Task: estimate the mBEEF result for Ca2FeRu3Si2P2 (C2) (remark: doubtful: it includes the strain energy of another functional's geometry).
Answer: mixing energy relative to CaFe2SiP and CaRu2SiP in the I4mm structure 13.75 meV per atom